Simulation summary

When La2CoIr4As3 (P-4m2) is calculated with r2SCAN, the mean Bader charge (La) is 1.61 e, the mean Bader charge (Co) is 0.35 e, the mean Bader charge (Ir) is -0.80 e and the mean Bader charge (As) is -0.12 e.
When orthorhombic Zr₂GaTe (#63) is calculated with r²SCAN+rVV10, the mean Bader charge (Zr) is 1.20 e, the mean Bader charge (Ga) is -1.24 e and the mean Bader charge (Te) is -1.17 e.
When rhombohedral Rb₆PaO₆ (#148) is calculated with r2SCAN, the mean Bader charge (Rb) is 0.81 e, the mean Bader charge (Pa) is 2.85 e and the mean Bader charge (O) is -1.29 e.
When triclinic C₁₃H₂₄ClNO (#2) is calculated with r²SCAN+rVV10, the mean Bader charge (C) is 0.04 e, the mean Bader charge (H) is 0.10 e, the mean Bader charge (O) is -1.24 e, the mean Bader charge (N) is -0.99 e and the mean Bader charge (Cl) is -0.79 e.